First-principles data

r2SCAN+U gives Al8CoO16Zn3 in P-4m2, #115 (remark: without LO-TO splitting) an ω_max(Γ) of 783 1/cm.